Calculations on Zn$_{2}$C [Fm$\bar{3}$m] with DFT (PBEsol) yield a polycrystalline longitudinal sound velocity of 6.076 km s⁻¹, a S-wave velocity of the polycrystalline material of 3.438 km s⁻¹ and a Debye temperature Θ$_{D}$ from the average sound velocity of 507.2 K. With SevenNet-0 (machine-learned potential), we obtain for rock-salt PbSe [Fm-3m] a polycrystalline longitudinal sound velocity of 2.896 km s⁻¹, a S-wave velocity of the polycrystalline material of 1.537 km s⁻¹ and a Debye temperature Θ$_{D}$ from the average sound velocity of 164.3 K. Experimentally, PbSe (Fm-3m) has a longitudinal speed of sound of 3220 m/s (NaCl type), a transverse speed of sound of 1.75 km/s (300 K, ultrasonic pulse-echo) and a Debye temperature of 138 K (200 K, calorimetric).